First-principles data

Pb3SnS4 (P4/mmm), P4/mmm order / PBEsol (remark: doubtful: the cells may differ in a second way, such as a distortion that only some of them made, so their differences needn't come from the stated change) / E − E(Pmn21 ordering): 1.667 meV per atom
Mg2TiSiN4 (No. 6) / r2SCAN / E − E(Pmn21 ordering): 27.69 meV per atom
MgHF (No. 109) / HSE06 / E − E(Pmn21 ordering): -2.580 meV per atom
RuPN (No. 31), ordered Pm structure / RPA@r2SCAN / E − E(Pmn21 ordering): 13.15 meV per atom
ordered CdS0.75Se0.25 (No. 26) / HSE06 / E − E(Pmn21 ordering): 0.259 meV per atom
Li2SOH2 (Pm) / RPA@r2SCAN / E − E(Pmn21 ordering): 35.30 meV per atom
SnSSe (No. 6) / LDA (remark: doubtful: it includes the strain energy of another functional's geometry) / E − E(Pmn21 ordering): 4.683 meV per atom
ordered ZnS0.25Se0.75 (No. 26) / CAM-B3LYP (remark: doubtful: it includes the strain energy of another functional's geometry) / E − E(Pmn21 ordering): 0.746 meV per atom
Mg2GaSbN4 (No. 26) / r2SCAN / E − E(Pmn21 ordering): 58.51 meV per atom